DFT results

Task: estimate the r2SCAN+rVV10 result for orthorhombic SnAu2CaSe4 (I222).
Answer: band center ε_4p − E_VBM of occupied Se states -2.74 eV

Task: estimate the r²SCAN result for monoclinic Sc2BaGe3O10 (P2_1/m).
Answer: conduction-band density-of-states effective mass 0.57 mₑ, NC (300 K) 1.1e+19 per cm³, spacing of the two lowest CBs 0.59 eV, effective mass of holes 7.5 mₑ, density of states effective mass of holes 8.2 mₑ and VB effective density of states at room temperature 5.9e+20 per cm³

Task: estimate the r²SCAN result for tetragonal HfKRb2OF5 (I4mm).
Answer: shortest Hf–O bond length 1.87 Å, shortest Hf–F bond length 2.04 Å, shortest K–F bond length 2.51 Å and shortest Rb–F bond length 3.08 Å

Task: estimate the r2SCAN+rVV10 shifted to the HSE06 gap result for ScInS3 (Cmc21).
Answer: index of refraction along a at a wavelength of 589 nm 2.66, real part of the refractive index for E ∥ b at 589 nm 2.51 and refractive index along the c axis at 589 nm 2.75

Q: What does r2SCAN+rVV10 give for monoclinic ErTbCl6 (C2) (remark: 4f levels left out)?
A: The calculated minimum direct band gap is 5.21 eV.

Task: estimate the r²SCAN result for rhombohedral Rh3InSr2O8 (R3m).
Answer: ΔE(VB1–VB2) 0.22 eV

Q: What does r²SCAN give for hexagonal AlAuZr (P6_3mc)?
A: The free-carrier plasma energy without interband screening is 1.99 eV, the minimum Drude plasma frequency over polarization directions is 1.61 eV, the lowest-energy plasmon is 14.48 eV, the interband transition threshold is 0.46 eV, the solar absorptance at zero transmittance is 48 % and the T_vis of a 10 nm film is 19 %.

Q: What does r2SCAN+rVV10 give for CaLa3Bi2 (P-4m2)?
A: The Drude plasma frequency is 1.83 eV, the root mean square (RMS) electron velocity on the Fermi surface is 3.10 ×10⁵ m/s, the ρ·λ is 48.0 ×10⁻¹⁶ Ω m², the lowest free-carrier plasma energy is 0.36 eV, the Drude plasma energy (maximum over directions) is 2.23 eV and the ρλ product along the best axis is 32.5 ×10⁻¹⁶ Ω m².

Task: estimate the r²SCAN result for hexagonal OsTiP (P-62m).
Answer: imaginary dielectric function ε2 (interband only) at 0.5 eV 39, imaginary dielectric function ε2 (interband only) at 0.75 eV 44, imaginary dielectric function ε2 (interband only) at 1 eV 27, imaginary dielectric function ε2 (interband only) at 1.25 eV 22, imaginary dielectric function ε2 (interband only) at 1.5 eV 24 and imaginary dielectric function ε2 (interband only) at 2 eV 23

Q: What does r2SCAN+rVV10 give for triclinic C17H10ClN3O2 (P-1)?
A: The effective mass of holes at 8° to the ab-plane normal is 6.8 mₑ and the hole effective mass at 3° from the b axis is 11 mₑ.

Task: estimate the r2SCAN+rVV10 result for triclinic C26H28CdN4O8 (P-1).
Answer: average Bader charge of N -1.33 e, average Bader charge of H 0.17 e, average Bader charge of Cd 1.38 e, average Bader charge of C 0.35 e and average Bader charge of O -1.24 e

Task: estimate the r²SCAN result for ScCoSn (Pnma).
Answer: unsigned quadrupole coupling constant (QCC) of Co 49.5 MHz, highest Co NQR frequency 10.2 MHz, Vzz(Sn) 8.76 ×10²¹ V/m² and Sn quadrupolar asymmetry parameter ηQ 0.45

Q: What does r²SCAN give for tetragonal AgCa4 (I-42d)?
A: The shortest Ca–Ag bond length is 2.99 Å.

Task: estimate the r²SCAN result for hexagonal Mo2K3O6F3 (P6_3/mmc).
Answer: conduction-band density-of-states effective mass 4.7 mₑ, NC (300 K) 2.5e+20 per cm³, spacing of the two lowest CBs 0.00 eV, effective mass of holes 3.9 mₑ, density of states effective mass of holes 4.0 mₑ and VB effective density of states at room temperature 2e+20 per cm³

Q: What does r²SCAN give for Ca4Ga2Al (R-3m)?
A: The width of the energy range where the principal components of Re ε differ in sign is 0.00 eV and the absorptive part ε2 of the interband dielectric function averaged from 800 to 2500 nm is 31.

Task: estimate the r²SCAN result for orthorhombic NpYTl2O8 (Cmmm).
Answer: ΔE(VB1–VB2) 0.25 eV

Task: estimate the r²SCAN result for monoclinic Au5Mn2 (C2/m).
Answer: stiffness matrix element C44 65.0 GPa, stiffness matrix element C55 35.2 GPa, stiffness matrix element C66 60.9 GPa, stiffness matrix element C15 -0.1 GPa, stiffness matrix element C25 -4.5 GPa and stiffness matrix element C35 2.4 GPa

Q: What does HSE06 give for tetragonal Ga2BiTe4 (I4/m)?
A: The calculated minimum direct band gap is 1.04 eV.

Q: What does r²SCAN give for orthorhombic Zr3CP (Cmcm) (remark: metallic, and in good metals electrons carry most of the heat)?
A: The Pugh's ratio B/G is 1.58, the longitudinal sound velocity vL is 6.95 km/s, the transverse sound velocity is 4.07 km/s, the average speed of sound is 4.51 km/s, the Debye temperature θD is 526 K and the minimal lattice thermal conductivity (k_min) is 1.3 W/m-K.

Task: estimate the r2SCAN+rVV10 shifted to the HSE06 gap result for monoclinic Np2MnK2Se6 (C2/m).
Answer: long-wavelength limit of the optical refractive index n∞ 2.40, clamped-ion dielectric permittivity ε(∞) 5.76, refractive index at 589 nm 2.59, zero-frequency electronic birefringence Δn(0) 0.343, birefringence Δn at 589 nm 0.784 and threshold energy for direct absorption of 1 per micrometer 1.90 eV

Task: estimate the r²SCAN result for CaCuAu11 (C2/m).
Answer: unsigned quadrupole coupling constant (QCC) of Cu 15.0 MHz and highest Cu NQR frequency 8.42 MHz

Q: What does r²SCAN give for LaCoH6 (R-3m)?
A: The E_f is -0.47 eV per atom.

Q: What does r²SCAN give for monoclinic ZnHf2Sb (P2_1/m)?
A: The reflectance (λ = 450 nm) is 45 %, the reflectance (λ = 550 nm) is 45 %, the reflectance (λ = 633 nm) is 46 % and the reflectance (λ = 650 nm) is 46 %.

Task: estimate the r²SCAN result for hexagonal CuNi (P6_3/mmc).
Answer: stiffness matrix element C11 316 GPa, stiffness matrix element C12 157 GPa, stiffness matrix element C13 110 GPa, stiffness matrix element C33 346 GPa and stiffness matrix element C44 55.9 GPa